Simulation summary

[r²SCAN on HSE06 geometries] baddeleyite-type HfO₂, S_O-Cuᵢ pair, charge +2, spin 1/2, on the O site with 3 Hf at a mean 2.08 Å, about C1 symmetry, nucleus: Cu with 3 O at 1.91 to 1.95 Å, 1 S at 2.25 Å and 2 Hf at 2.60 to 2.61 Å, part of the defect and with the most spin (remark: transition-metal guests' couplings missed their lab check; much of the isotropic part may be the PAW potential's error; the orbital term is left out, and may be large): isotropic hyperfine coupling constant a_iso for ⁶³Cu = -337 MHz
[DD-PBE0 on HSE06 geometries] alpha-quartz SiO2 (P3221), Ge on Si's site next to interstitial Cu, charge 0, spin 1/2, about C1 symmetry, nucleus: Cu with 2 O at 1.93 to 1.98 Å and 1 Ge at 2.33 Å, part of the defect and with the most spin (remark: transition-metal guests' couplings missed their lab check; this charge is never the stable one; much of the isotropic part may be the PAW potential's error; the orbital term is left out, and may be large): isotropic hyperfine coupling constant a_iso for ⁶³Cu = 69.0 MHz
[r²SCAN on HSE06 geometries] α-Al₂O₃ (R3̄c), Ca_Al-Cuᵢ pair, charge +2, spin 1, about C1 symmetry, nucleus: Cu with 6 O at 1.87 to 1.92 Å and 1 Al at 2.27 Å, part of the defect and with the most spin (remark: transition-metal guests' couplings missed their lab check; much of the isotropic part may be the PAW potential's error; the orbital term is left out, and may be large): isotropic hyperfine coupling constant a_iso for ⁶³Cu = -248 MHz
[DD-PBE0 on HSE06 geometries] ZnO, Cu_Zn-N_O pair, charge -1, spin 1/2, about C3v symmetry, nucleus: Cu with 1 N at 1.87 Å and 3 O at 2.04 Å, part of the defect and with the most spin (remark: transition-metal guests' couplings missed their lab check; much of the isotropic part may be the PAW potential's error; the orbital term is left out, and may be large): isotropic hyperfine coupling constant a_iso for ⁶³Cu = 14.6 MHz